Simulation summary

r²SCAN predicts that the Ni$_{2}$P$_{2}$Sm (116) surface (#139) (spin polarisation off) has a surface formation energy of 1.23 J m-2. r²SCAN gives the Br$_{40}$CdHg$_{7}$Tl$_{24}$ (101) surface (#119) (remark: perhaps lowered by a distortion) a surface formation energy of 0.17 J m-2. r²SCAN gives the lanarkite-type lead oxymolybdate (310) surface a surface formation energy of 0.35 J m-2. r²SCAN predicts that the (010) surface of Zr5Ti7O24 (Pc) has a surface formation energy of 1.55 J m-2.